formula; system; theory; remark; work function (WF) of the surface with the adsorbed species [eV]
bare C54-TiSi2(001); reacted AlMeCl2 (inserted into a surface bond), coverage 0.64 per nm²; r2SCAN on r2SCAN+rVV10 geometries; "the thin slab distorts; the surface is metastable, as it has a lower form; other products may be lower"; 4.06